Calculated properties

gallium antimonide (GaSb), point defect Hf_{Ga}, charge +1 / r2SCAN meta-GGA / Hf displacement from the ideal lattice site 0.00 Å